Calculations on C3 Ge1 (space group P4̄m2, no. 115) with DFT-PBEsol yield a bulk modulus of 272 GPa.